Simulation summary

At the r²SCAN on r²SCAN+rVV10 geometries level, an S atom (bonded to H and C, and to Si of the surface) of intact adsorbed MeSH on pristine p(2×2)-reconstructed Si(100) with buckled dimers (coverage 0.85 per nm²) (remark: at best metastable, as a reacted form is lower) shows a Bader charge of S (ground state) of -0.17 e, a Bader charge of S (with the core hole, counting its charge) of -0.21 e and an adsorbate's gain of Bader electrons with the core hole (which overstates the charge transfer) of 0.47.
At the r2SCAN level, interstitial H next to interstitial H in 2H-MoS2 (space group P63/mmc) (2H polytype, at the measured lattice, charge 0, atom: S with 3 Mo at 2.38 to 2.40 Å, 2.2 Å from the defect) shows a Bader charge of S (ground state) of -0.63 e and a change in the Bader charge of S (from the perfect crystal) of -0.01 e.